Calculated properties

crystal & system & method & remark & result \\
\hline
hydrolytic cleavage of the silicon–carbon bond of the low-k organosilicate model compound Si(OH)3-CH3 by H3O⁺ in aqueous acid & 4 further explicit waters, etchant at 1 mol/L, dissociative path & ωB97M-V/SMD//B3LYP-D4 & this method missed its lab check; probably too high, as the hydronium must stay beside the bond & Gibbs energy of the reactant complex relative to the separated reactants (25 °C) 23.1 kJ/mol; Gibbs energy of the first intermediate relative to the separated reactants (with the bond broken and nothing in its place, 25 °C) 124.3 kJ/mol; Gibbs energy of the second intermediate relative to the separated reactants (with the bond broken and nothing in its place, 25 °C) 130.7 kJ/mol; Gibbs energy of the product complex relative to the separated reactants (25 °C) -63.3 kJ/mol \\
the aqueous cleavage of the Si-C bond of Si(OH)F2-CH3 (a cluster model of a low-k organosilicate) by water (helped by NH3) & 3 further explicit waters, etchant at 1 mol/L, associative path & PBE0-D3(BJ)/SMD//B3LYP-D4 & this method missed its lab check & Gibbs energy of the reactant complex relative to the separated reactants (25 °C) 3.1 kJ/mol; Gibbs energy of the first transition state relative to the separated reactants (Si-O forms and H transfer, 25 °C) 45.8 kJ/mol; Gibbs energy of the intermediate relative to the separated reactants (adduct, 25 °C) 8.5 kJ/mol; Gibbs energy of the second transition state relative to the separated reactants (Si-C breaks and H transfer, 25 °C) 143.6 kJ/mol; Gibbs energy of the product complex relative to the separated reactants (25 °C) -79.0 kJ/mol \\
aqueous Si-O scission with HF as the etching species (Si(OH)3-OSi(OH)3 cluster for SiO2) & 2 further explicit waters, etchant at 1 mol/L, associative path & DLPNO-CCSD(T)/CBS//B3LYP-D4 plus ωB97M-V/SMD solvation & this method missed its lab check & Gibbs energy of the reactant complex relative to the separated reactants (25 °C) 21.6 kJ/mol; Gibbs energy of the first transition state relative to the separated reactants (Si-F forms and H transfer, 25 °C) 69.3 kJ/mol; Gibbs energy of the first intermediate relative to the separated reactants (adduct, 25 °C) 49.4 kJ/mol; Gibbs energy of the second intermediate relative to the separated reactants (adduct, 25 °C) 41.1 kJ/mol; Gibbs energy of the third transition state relative to the separated reactants (Si-O breaks, 25 °C) 42.1 kJ/mol; Gibbs energy of the product complex relative to the separated reactants (25 °C) 10.3 kJ/mol \\
the aqueous cleavage of the Ga-O bond of GaCl2(H2O)-OGa(OH)2(H2O) (a cluster model of Ga2O3) by F⁻ & 3 further explicit waters, etchant at 1 mol/L, a path on which the metal first binds the new group & ωB97M-V/C-PCM//B3LYP-D4 & this method missed its lab check; includes the metal's uptake of water; the metal may hold too few waters; forms with a further bridge, which can be much lower, were left out & Gibbs energy of the reactant complex relative to the separated reactants (25 °C) -18.4 kJ/mol; Gibbs energy of the first transition state relative to the separated reactants (Ga-F forms, 25 °C) -5.7 kJ/mol; Gibbs energy of the intermediate relative to the separated reactants (with the bond whole and a new group other than water on the metal, 25 °C) -42.1 kJ/mol; Gibbs energy of the second transition state relative to the separated reactants (Ga-O breaks, 25 °C) -19.3 kJ/mol; Gibbs energy of the product complex relative to the separated reactants (25 °C) -26.4 kJ/mol \\
Si–Si bond cleavage by aqueous NH2O⁻ at the (100)-like SiH2-Si edge site of the H-terminated Si10 cage cluster & 3 further explicit waters, etchant at 1 mol/L, associative path & LC-ωPBE-D3(BJ)/SMD//B3LYP-D4 & this method missed its lab check & Gibbs energy of the reactant complex relative to the separated reactants (25 °C) 26.8 kJ/mol; Gibbs energy of the first transition state relative to the separated reactants (Si-O forms, 25 °C) 28.9 kJ/mol; Gibbs energy of the first intermediate relative to the separated reactants (adduct, 25 °C) 12.5 kJ/mol; Gibbs energy of the second transition state relative to the separated reactants (Si-Si breaks, 25 °C) 59.7 kJ/mol; Gibbs energy of the second intermediate relative to the separated reactants (with the bond broken and a new group on the center, 25 °C) 26.8 kJ/mol; Gibbs energy of the third intermediate relative to the separated reactants (with the bond broken and a new group on the center, 25 °C) 68.4 kJ/mol \\
aqueous Si-O scission with HF as the etching species (Si(OH)F2-OSiH3 cluster for SiO2) & 4 further explicit waters, etchant at 1 mol/L, associative path & LC-ωPBE-D3(BJ)/SMD//B3LYP-D4 & this method missed its lab check & Gibbs energy of the reactant complex relative to the separated reactants (25 °C) 18.9 kJ/mol; Gibbs energy of the first transition state relative to the separated reactants (Si-F forms and H transfer, 25 °C) 42.7 kJ/mol; Gibbs energy of the intermediate relative to the separated reactants (adduct, 25 °C) 7.8 kJ/mol; Gibbs energy of the second transition state relative to the separated reactants (Si-O breaks and H transfer, 25 °C) 41.5 kJ/mol; Gibbs energy of the product complex relative to the separated reactants (25 °C) 21.1 kJ/mol \\
water-phase oxidation of Ge-H in the SiGe model cluster Ge(SiH3)3-H by H2O2 with NH3 & 3 further explicit waters, etchant at 1 mol/L, its parts already together, one-step oxidation & LC-ωPBE-D3(BJ)/SMD//B3LYP-D4 & this method missed its lab check & Gibbs energy of the reactant complex relative to the separated reactants (25 °C) 27.5 kJ/mol; Gibbs energy of the transition state relative to the separated reactants (Ge-O forms, H-O forms, Ge-H breaks, O-O breaks and H transfer, 25 °C) 171.8 kJ/mol; Gibbs energy of the product complex relative to the separated reactants (25 °C) -323.3 kJ/mol \\
cleavage of B-O in BF2-OSi(OH)3 (cluster model for borosilicate glass) by HF2⁻/NH4⁺ in aqueous media & 3 further explicit waters, etchant at 1 mol/L, its parts already together, associative path & LC-ωPBE-D3(BJ)/SMD//B3LYP-D4 & this method missed its lab check & Gibbs energy of the reactant complex relative to the separated reactants (25 °C) 11.2 kJ/mol; Gibbs energy of the first intermediate relative to the separated reactants (adduct, 25 °C) -60.6 kJ/mol; Gibbs energy of the second transition state relative to the separated reactants (H transfer, 25 °C) 0.0 kJ/mol; Gibbs energy of the second intermediate relative to the separated reactants (adduct, 25 °C) -27.1 kJ/mol; Gibbs energy of the product complex relative to the separated reactants (25 °C) -71.4 kJ/mol \\
the aqueous cleavage of the Si-O bond of SiH3-OH by OH⁻ & 3 further explicit waters, etchant at 1 mol/L, associative path & ωB97M-V/C-PCM//B3LYP-D4 & this method missed its lab check & Gibbs energy of the reactant complex relative to the separated reactants (25 °C) -15.5 kJ/mol; Gibbs energy of the first transition state relative to the separated reactants (Si-O forms, 25 °C) 33.5 kJ/mol; Gibbs energy of the intermediate relative to the separated reactants (adduct, 25 °C) 4.7 kJ/mol; Gibbs energy of the second transition state relative to the separated reactants (Si-O breaks, 25 °C) 36.2 kJ/mol; Gibbs energy of the product complex relative to the separated reactants (25 °C) -17.5 kJ/mol \\
the aqueous cleavage of the Sc-O bond of Sc(OH)2(H2O)-OSi(OH)3 (a cluster model of a silicate of Sc) by HF & 3 further explicit waters, etchant at 1 mol/L, a path on which the metal first binds the new group & LC-ωPBE-D3(BJ)/SMD//B3LYP-D4 & this method missed its lab check; includes the metal's uptake of water; the metal may hold too few waters; forms with a further bridge, which can be much lower, were left out & Gibbs energy of the reactant complex relative to the separated reactants (25 °C) -62.4 kJ/mol; Gibbs energy of the first transition state relative to the separated reactants (Sc-F forms, 25 °C) -33.9 kJ/mol; Gibbs energy of the intermediate relative to the separated reactants (with the bond whole and a new group other than water on the metal, 25 °C) -86.5 kJ/mol; Gibbs energy of the second transition state relative to the separated reactants (Sc-O breaks, 25 °C) -34.9 kJ/mol; Gibbs energy of the product complex relative to the separated reactants (25 °C) -73.7 kJ/mol \\
oxidation of the Si-C bond of Si(OSiH3)(OH)2-CH3 (model cluster, low-k organosilicate) by aqueous HO2⁻ & 3 further explicit waters, etchant at 1 mol/L, multistep oxidation & PBE0-D3(BJ)/SMD//B3LYP-D4 & this method missed its lab check & Gibbs energy of the reactant complex relative to the separated reactants (25 °C) -15.7 kJ/mol; Gibbs energy of the first transition state relative to the separated reactants (Si-O forms, 25 °C) 40.8 kJ/mol; Gibbs energy of the intermediate relative to the separated reactants (adduct, 25 °C) 18.3 kJ/mol; Gibbs energy of the second transition state relative to the separated reactants (C-O forms, Si-C breaks, O-O breaks and H transfer, 25 °C) 101.8 kJ/mol; Gibbs energy of the product complex relative to the separated reactants (25 °C) -330.4 kJ/mol \\
aqueous cleavage of the Si-P bond of SiH2(OH)-PH2 (a cluster model of phosphorus-doped silicon) by HF2⁻ with NH4⁺ & 3 further explicit waters, etchant at 1 mol/L, its parts already together, associative path & DLPNO-CCSD(T)/CBS//B3LYP-D4 plus ωB97M-V/SMD solvation & this method missed its lab check & Gibbs energy of the reactant complex relative to the separated reactants (25 °C) 25.7 kJ/mol; Gibbs energy of the first transition state relative to the separated reactants (Si-F forms and 2 H transfers, 25 °C) 65.8 kJ/mol; Gibbs energy of the intermediate relative to the separated reactants (adduct, 25 °C) 44.3 kJ/mol; Gibbs energy of the second transition state relative to the separated reactants (Si-P breaks and 2 H transfers, 25 °C) 63.5 kJ/mol; Gibbs energy of the product complex relative to the separated reactants (25 °C) -78.2 kJ/mol \\
aqueous cleavage of the Si-O bond of Si(OH)3-OH by OH⁻ with N(CH3)4⁺ & 3 further explicit waters, etchant at 1 mol/L, its parts already together, associative path & ωB97M-V/SMD//B3LYP-D4 & this method missed its lab check & Gibbs energy of the reactant complex relative to the separated reactants (25 °C) -17.4 kJ/mol; Gibbs energy of the first transition state relative to the separated reactants (Si-O forms, 25 °C) 30.1 kJ/mol; Gibbs energy of the intermediate relative to the separated reactants (adduct, 25 °C) 3.3 kJ/mol; Gibbs energy of the second transition state relative to the separated reactants (Si-O breaks, 25 °C) 32.2 kJ/mol; Gibbs energy of the product complex relative to the separated reactants (25 °C) -19.0 kJ/mol \\
H2F3⁻-mediated cleavage of the Si-O bond of Si(OH)F2-OH in water & 3 further explicit waters, etchant at 1 mol/L, associative path & LC-ωPBE-D3(BJ)/SMD//B3LYP-D4 & this method missed its lab check & Gibbs energy of the reactant complex relative to the separated reactants (25 °C) 11.1 kJ/mol; Gibbs energy of the first transition state relative to the separated reactants (Si-F forms and H transfer, 25 °C) 33.1 kJ/mol; Gibbs energy of the first intermediate relative to the separated reactants (adduct, 25 °C) -3.0 kJ/mol; Gibbs energy of the second transition state relative to the separated reactants (H transfer, 25 °C) 13.4 kJ/mol; Gibbs energy of the second intermediate relative to the separated reactants (adduct, 25 °C) 4.6 kJ/mol; Gibbs energy of the third transition state relative to the separated reactants (Si-O breaks, 25 °C) 29.8 kJ/mol \\
the aqueous cleavage of the Si-O bond of SiF3-OSiH3 (a cluster model of SiO2) by OH⁻ & 6 further explicit waters, etchant at 1 mol/L, associative path & ωB97M-V/SMD//B3LYP-D4 & this method missed its lab check & Gibbs energy of the reactant complex relative to the separated reactants (25 °C) 27.3 kJ/mol; Gibbs energy of the first intermediate relative to the separated reactants (adduct, 25 °C) -79.8 kJ/mol; Gibbs energy of the second transition state relative to the separated reactants (Si-O forms, 25 °C) -53.1 kJ/mol; Gibbs energy of the second intermediate relative to the separated reactants (adduct, 25 °C) -56.1 kJ/mol; Gibbs energy of the third intermediate relative to the separated reactants (adduct, 25 °C) -27.3 kJ/mol; Gibbs energy of the fourth intermediate relative to the separated reactants (adduct, 25 °C) -39.6 kJ/mol \\
wet-etch reaction in which aqueous F⁻ breaks the Si-Si bond of silicon modeled as a Si(SiH3)(OH)2-SiH3 cluster & 2 further explicit waters, etchant at 1 mol/L, associative path & LC-ωPBE-D3(BJ)/SMD//B3LYP-D4 & this method missed its lab check & Gibbs energy of the reactant complex relative to the separated reactants (25 °C) 4.6 kJ/mol; Gibbs energy of the first transition state relative to the separated reactants (Si-F forms, 25 °C) 37.3 kJ/mol; Gibbs energy of the first intermediate relative to the separated reactants (adduct, 25 °C) 23.4 kJ/mol; Gibbs energy of the second transition state relative to the separated reactants (Si-Si breaks, 25 °C) 49.8 kJ/mol; Gibbs energy of the second intermediate relative to the separated reactants (with the bond broken and a new group on the center, 25 °C) 31.2 kJ/mol; Gibbs energy of the third transition state relative to the separated reactants (H transfer, 25 °C) 30.0 kJ/mol \\